Crystal & Symmetry & Case & Method & Remark & Result \\
\hline
CdZnSn$_2$O$_6$ & R3 & (0001) plane strained biaxially by +1% & PBEsol & - & ΔE vs. the undeformed cell 2.244 meV/atom; mean in-plane stress (negative in compression) 3.150 GPa \\
cubic diamond (carbon) & - & -1.5% [110] uniaxial strain & Tersoff (force field) & - & ΔE vs. the undeformed cell 4.950 meV/atom; uniaxial stress (tension positive) -18.84 GPa \\
BaCaMn$_2$Bi$_4$ & P4mm & +2% (100) biaxial strain, out-of-plane dimension fixed & SevenNet-l3i5 (machine-learned potential) & not the ground state & ΔE vs. the undeformed cell 4.938 meV/atom; mean in-plane stress (negative in compression) 1.254 GPa \\
SnGeO4 & Pmn21 & -1% biaxial strain in the (010) plane & rigid-ion Morse (force field) & - & ΔE vs. the undeformed cell 2.622 meV/atom; mean in-plane stress (negative in compression) -3.985 GPa \\